r2SCAN+U gives triclinic CoSr2SbO6 (P-1) a largest atomic moment of 2.98 μB, a magnetisation of 0.00 T and a lead of parallel spins over the best other order of -51 meV per magnetic atom. r2SCAN predicts that Lu2ScIn (P4/mmm) has a largest atomic moment of 0.68 μB, a magnetisation of 0.00 T, a size of the spin polarisation at Fermi level of 0.0 % and a lead of parallel spins over the best other order of -12 meV per magnetic atom.